Task: estimate the MACE-MPA-0 (machine-learned potential) result for TiNbSi4 [I4/mmm].
Answer: elastic constant C$_{44}$ 83.78 GPa